- Ba4Ge2SeS7 (space group P1, triclinic): PBEsol ΘD (elastic) 211.7 K
- SrCuN (space group P4_2/mmc, tetragonal): MACE-MPA-0 (machine-learned potential) formation enthalpy -0.5 eV atom⁻¹
- AuPS2 (space group Cm, monoclinic), +2.4% uniaxial strain along [001]: LDA (VWN) calculated minimum vertical band gap 0.778 eV
- B2 LaAg: BEEF-vdW (remark: without LO-TO splitting) highest phonon wavenumber at q = 0 (without LO–TO splitting) 105 cm⁻¹